Calculated properties

transition-state theory on rev-vdW-DF2//r²SCAN+rVV10 gives the reaction [C5H7N2]* + Mo(CO)6 → [C5H7N2]Mo(CO)5* + CO at a full inhibitor layer of 1,3-dimethylimidazol-2-ylidene (bound by IMe → C5H7N2* + ½ H2; 3.4 per nm²) on clean TiN(100) (1.78 nm² surface unit cell, gas-phase pressure of 10 Pa) (remark: not checked against measurements; from a constrained structure, not a true saddle; its electronic state is in doubt; the adsorbed precursor is ionized, so this holds only at about one per cell; with estimated vibrations) a log10 of the rate constant from the adsorbed state in s⁻¹ at 250 °C of -22.1.